Calculations on vacancy-assisted aluminum migration in Rh in Fm-3m (substituting for Rh, as a complex with a vacant Rh site) with RPBE on r2SCAN geometries (remark: not checked against measurements) yield an activation energy for migration in three dimensions of 1.50 eV, a maximum saddle-point energy of the dopant-moving jumps, with the lowest dopant–vacancy pair as zero of 0.70 eV and an Eb(solute–vacancy), with Eb > 0 for attraction of 0.04 eV.

Calculations on diffusion of the O vacancy along the (-111) twin boundary in monoclinic HfO2 (defect charge state +2) with DD-PBE0 (remark: not checked against measurements; no finite-size charge correction; the two grains differ in potential) yield an Em along [101] of 0.90 eV, an Em in the plane, perpendicular to [101] of 1.08 eV and a lowest activation energy for migration along the boundary minus that in the bulk of 0.07 eV.

With DFT (PBEsol), we obtain for nickel diffusing interstitially in diamond-cubic Ge in Fd-3m (path: the lowest for long-range travel, charge 0) (remark: an unconfirmed saddle) a migration energy of 0.27 eV.

Calculations on aluminum diffusing interstitially in c-Si (path: the lowest for long-range travel, charge +1) with r2SCAN meta-GGA yield a migration energy of 1.26 eV.

With r2SCAN meta-GGA, we obtain for vacancy-assisted silicon migration in Mo2N in I41/amd (substituting for Mo, as a complex with a vacant Mo site) (remark: not checked against measurements; the host's order may not be its lowest; the perfect host can distort, which makes this less sure; activation energies built on it missed their lab check) an activation energy for migration in three dimensions of 2.29 eV and a maximum saddle-point energy of the dopant-moving jumps, with the lowest dopant–vacancy pair as zero of 2.29 eV.

With RPBE, we obtain for diffusion of the Ni self-interstitial in bulk MnP-type NiSi (remark: not checked against measurements; a path might leave an antisite behind) an Em of 1.87 eV.

Calculations on vacancy-assisted cobalt migration in TaN in P-6m2 (substituting for Ta, as a complex with a vacant Ta site) with RPBE on r2SCAN geometries (remark: not checked against measurements; activation energies built on it missed their lab check) yield an in-plane migration barrier, (001) plane of 2.81 eV, an upper bound on the migration barrier for three-dimensional diffusion of 3.83 eV and a maximum saddle-point energy of the dopant-moving jumps, with the lowest dopant–vacancy pair as zero of 1.38 eV.

Calculations on Ti_Si-V_Si pair in Ti5Si3 in P63/mcm with RPBE (remark: the same calculation in r2SCAN missed its lab check on diffusion in compounds; a lower path may exist) yield an activation energy for migration within the ab plane of 3.20 eV, an Ea for diffusion in the a–b plane, formation energy included, stoichiometric material at 300 °C of 6.36 eV and an Em (⊥ c) from the lowest metastable minimum on the path of 3.14 eV.

With HSE06 hybrid DFT, we obtain for potassium diffusing interstitially in wurtzite AlN (path: the lowest for long-range travel within one plane, charge +1) (remark: depends on the cell's size; not checked against measurements) a migration energy of 1.09 eV.

Calculations on diffusion of the Ti self-interstitial along the (131) twin boundary in C54 TiSi2 (a < b < c) with DFT (PBEsol) (remark: not checked against measurements; a path might leave an antisite behind; may depend on the cell's width) yield an Em in the plane, perpendicular to [10-1] of 1.95 eV, a lowest activation energy for migration along the boundary minus that in the bulk of 0.53 eV and a migration barrier in the easiest direction minus the bulk's, plus the segregation energy of -0.62 eV.

With RPBE, we obtain for Co migration by the vacancy mechanism in fcc Ir in Fm-3m (path: the lowest for long-range travel, on Ir's site, paired with a vacancy of Ir) a migration energy of 2.11 eV.

With RPBE, we obtain for diffusion of the pair of substitutional S and a vacancy on Si sites along the (211) twin boundary in C11b WSi2 (remark: not checked against measurements) an Em along [1-20] of 1.79 eV, an Em along [21-5] of 2.06 eV, a lowest activation energy for migration along the boundary minus that in the bulk of 0.63 eV and a migration barrier in the easiest direction minus the bulk's, plus the segregation energy of -0.82 eV.

With optB86b-vdW on r2SCAN geometries, we obtain for copper diffusing interstitially in TiTaN2 in I41/amd (alloy with ordered site occupancies) (remark: not checked against measurements) an Em along [100] of 0.74 eV, an activation energy for migration in three dimensions of 0.82 eV and a solution energy at the highest saddle point, relative to bulk Cu of 8.22 eV.

With DFT (PBEsol), we obtain for the Ru adatom on hcp Ru(10-10) (without reconstruction, thermodynamically most stable termination) (remark: the same calculation in r2SCAN missed its lab check) a migration barrier parallel to [010] of 0.57 eV, an activation energy Q for diffusion in the [010] direction, including formation and migration of 1.45 eV, a migration energy Em for motion across [010] of 1.30 eV and an overall activation energy of diffusion transverse to [010] (formation and migration combined) of 2.18 eV.

Calculations on Hf migration by the interstitial mechanism in wurtzite ZnO in P63mc (path: the lowest for long-range travel within one plane, charge +4) with DFT (PBEsol) (remark: not checked against measurements) yield a migration energy of 1.80 eV, an activation volume for migration (positive when the barrier increases with pressure) of -0.3 Å³, a slope of migration energy vs. tensile biaxial strain in the (001) plane of 91 meV/%, a minimum strain derivative of the migration barrier over orientations, uniaxial stress along [100] (tensile strain positive) of 4 meV/% and an upper limit over orientations of the slope of hopping barrier versus tensile strain, uniaxial loading along [100] of 37 meV/%.

With RPBE, we obtain for the Si atom adsorbed on the Si-terminated C40-VSi2(10-12) surface (without reconstruction, thermodynamically most stable termination) (remark: the same calculation in r2SCAN missed its lab check on pure metals' adatoms; a lower path may exist; uses lower magnetic states in which it wasn't relaxed; this ideal face wouldn't be stable in equilibrium) a migration energy Em for motion across [010] of 0.99 eV and a hopping barrier across [010] measured from the deepest metastable state on the hop path of 0.94 eV.